When silicon carbide (SiC) in C2/m is calculated with r²SCAN, the smallest interatomic separation is 1.606 Å.
We ran GGA-PBEsol on ordered Sc0.6Al0.4N in C2/m and found that its smallest interatomic separation is 2.082 Å.
When NiCu5 in C2/m is calculated with r²SCAN, the smallest interatomic separation is 2.497 Å.
When ordered Si1.5Ge0.5C in C2 is calculated with GGA-PBEsol, the smallest interatomic separation is 1.902 Å.